Simulation summary

According to a mean-field microkinetic model on RPBE//rev-vdW-DF2 (worse than guessing on published processes), thermal ALD of PtSi on Si-terminated PtSi(011) (axes b < a < c) from Pt(CH3)2(cod), then SiH3CH3 (doses: 10 Pa for 2 s then 100 Pa for 10 s, with 5 s purges, cod: 1,5-cyclooctadiene) (remark: this model missed its lab check; growth from the precursor alone may be false; the model has no sink for the precursor's carbon, so any that stays limits growth; saturation is unsure, as dense layers rebuild the surface; no growth of PtSi, with solid C favoured; that may be false, as this functional puts deposition too far uphill) has a net growth per cycle (GPC) of Pt at 400 °C of 0.00 atoms/nm² and a net growth per cycle (GPC) of Si at 400 °C of 0.00 atoms/nm².